AcRu2B2 in Fddd, element: B
functional: r²SCAN
principal EFG component Vzz at B: -1.03 10²¹ V/m²
field-gradient asymmetry (Vxx − Vyy)/Vzz at the B nucleus: 0.82
¹¹B quadrupolar coupling constant: 1.01 MHz
¹¹B NQR frequency: 0.56 MHz